Simulation summary

r2SCAN+rVV10 run on orthorhombic MgCN2 (Pnma, #62), O atom occupying a N lattice site (site 2 of 2), 1 in every 16 substituted finished: net spin moment of the cell = 1 μB, largest spin moment on one atom = 0.216 μB
DFT (PBEsol) run on trigonal Ba3SrZn3F14 (P31m, #157) (remark: doubtful) finished: hole mass (harmonic mean over directions) = 9.215 m_e
DFT (r2SCAN) run on Ba3Pd2Ge4, (110)-oriented film, slab thickness of about 8 Å, indexed in the ordered cell, Pd atoms nearest the surface replaced with Zn finished: work function = 3.02 eV
vdW-DF-C09 run on (001)-oriented orthorhombic V11Ir surface (Immm, #71), 6.2 Å thick film finished: theoretical band gap = 0.00 eV
HISS run on (11-20)-oriented trigonal Ti10Sn7 surface (P-31m, #162), 8.1 Å thick film finished: theoretical band gap = 0.00 eV
DFT (r2SCAN) run on Ru2CoNi (R-3m) (remark: doubtful; without LO-TO splitting) finished: top optical phonon = 260 cm⁻¹
DFT (PBEsol) run on hexagonal Zn2Mo3O8 (P6_3mc, #186), W atom occupying a Zn lattice site (4-fold site), 1 in every 4 substituted (remark: doubtful: a label or description may not fit the structure that was computed) finished: density of states within about 0.4 eV of the Fermi level = 0.316 states/eV per atom
hybrid DFT (HSE06) run on monoclinic LaY2Ga3N6 (C2, #5) finished: energy of mixing from LaGaN2 and YGaN2 in the P3121 structure = -3.087 meV/atom